First-principles data

compound & space group & case & functional & remark & total energy with respect to the C2/m-ordered phase [meV/atom] \\
\hline
Pb3HgTe4 & C2/c, No. 15 & P1 configuration, 42% heteroatomic pairs & DFT-HSE06 & doubtful: it includes the strain energy of another functional's geometry & -7.331 \\